Simulation summary

CV2 (P-3m1), (10-10) surface, 12.4 Å thick by PBEsol => density of states N(E) averaged over approximately E_F ± 0.2 eV 0.791 states/eV per atom
Cs3TaO8 (I-42m) by LDA => C44 8.95 GPa, ν_H 0.341, isotropic aggregate V_P 3.224 km/s, polycrystalline shear wave velocity 1.585 km/s, Debye temperature from elastic wave velocities 204.8 K
ScAlN2 (C2) by HSE06 => calculated band gap E_g 2.1 eV
Hf3TiSi2Ge2 (Fmmm) by PBEsol => mass density 9.594 g/cm3, average nearest-neighbor distance 2.691 Å, unit cell dimension a 7.593 Å, cell parameter along the b axis 7.632 Å, c-axis length 9.375 Å, average distance between Ti and its 12 nearest neighbours 2.910 Å